First-principles data

r2SCAN+rVV10 gives the band of the O-H stretch of hydrogen-bonded OH bonded to Ga and In (one mode per cell) at the reacting site after the step O-H* + O-AlCl2* → (O)2AlCl* + HCl (earlier: AlCl3 monomer binds at O-H and loses Cl as HCl) on amorphous InGaZnO₄ with 6.9 OH/nm² (1.2 nm² cell) (remark: one small patch, and a learned potential made the glass; other bonds also changed, which the equation doesn't show; the product may have lower forms) a mean internuclear distance r of the bonds taking part in the stretch of 1.004 angstrom, a Cartesian harmonic force constant k coupling the two atoms along their bond of 31.2 eV/Å² and a H-bond contact distance between H and O of 1.57 angstrom.
rev-vdW-DF2 predicts that the band of the O-H stretch of weakly hydrogen-bonded OH bonded to Hf and Si (one mode per cell) at the reacting site after the step B-O-H* + Hf(NMe2)4 → B-O-Hf(NMe2)3* + HNMe2 (earlier: BCl3 binds at O-H and loses Cl as HCl, then H2O replaces the grafted group's Cl with OH, releasing HCl (twice)) on α-cristobalite SiO₂(101) surface with 4.9 single silanol groups per nm² (1.6 nm² cell) (remark: the product may have lower forms) has a mean internuclear distance r of the bonds taking part in the stretch of 0.985 angstrom.
HSE06-D3(BJ) predicts that the band of the Si-C stretch of CH3 bonded to Mg and Si (mixed with the symmetric Si-C stretch of CH3 bonded to Si; one mode per cell) at the reacting site after the step SiMe3(NMe2) → SiMe3* + NMe2* on MgO(100), clean surface (1.4 nm² cell) (remark: the product may have lower forms) has a mean internuclear distance r of the bonds taking part in the stretch of 1.907 angstrom.
rev-vdW-DF2 gives the band of the antisymmetric N-C stretch of CH3 bonded to N (one mode per cell) at the reacting site after the step SiMe3(NMe2) → SiMe3* + NMe2* on bare Si(100), with buckled dimers (p(2×2)) (1.2 nm² cell) (remark: the product may have lower forms) a mean internuclear distance r of the bonds taking part in the stretch of 1.455 angstrom.
r2SCAN+rVV10 predicts that the band of the Si-N stretch of NH2 bonded to Si (mixed with the motion of the slab's own bonds; the higher in wavenumber of 2 such; 2 modes per cell) at the reacting site after the step N-H* + SiMe3(NMe2) → N-SiMe3* + HNMe2 on amorphous Si₃N₄ with 4.3 NH₂/nm² and 4.3 NH/nm² (1.2 nm² cell) (remark: one small patch, and a learned potential made the glass; the product may have lower forms) has a mean internuclear distance r of the bonds taking part in the stretch of 1.719 angstrom, a Cartesian harmonic force constant k coupling the two atoms along their bond of 21.2 eV/Å² and a band composition (share of the assigned motion) of 63 %.
rev-vdW-DF2 predicts that the band of the Ti-O stretch of O bonded to Hf and Ti (mixed with the bend of OH bonded to two Hf; one mode per cell) at the reacting site after the step O-H* + TiCl4 → O-TiCl3* + HCl on hydroxylated m-HfO₂(-111) with 2.3 terminal and 2.3 bridging OH groups per nm² (1.3 nm² cell) (remark: the product may have lower forms) has a mean internuclear distance r of the bonds taking part in the stretch of 1.742 angstrom.
PBEsol gives the band of the symmetric C-H stretch of CH3 bonded to N (mixed with the symmetric C-H stretch of CH2 bonded to N and Ru; one mode per cell) at the reacting site after the step NMe2* → MeN=CH2* + H* (earlier: NMe2 is adsorbed alone) on pristine Ru(0001) (1.0 nm² cell) (remark: the product may have lower forms) a mean internuclear distance r of the bonds taking part in the stretch of 1.111 angstrom.